Simulation summary

According to DFT-PBEsol, Ag self-diffusion along the Σ11 (113)[1-10] symmetric tilt grain boundary in fcc Ag (remark: the same calculation in r2SCAN missed its lab check; may depend on the cell's width) has an activation energy difference relative to bulk diffusion, along the easiest direction of -0.60 eV. According to DFT-PBEsol, O diffusion along the Σ3 (110) twist grain boundary in bcc Mo (remark: the same calculation in r2SCAN missed its lab check; the saddle lies below the minimum in this method, so it's no true barrier) has an activation energy difference relative to bulk diffusion, along the easiest direction of 1.01 eV and a minimum Q_gb plus segregation energy, relative to lattice diffusion of -0.47 eV.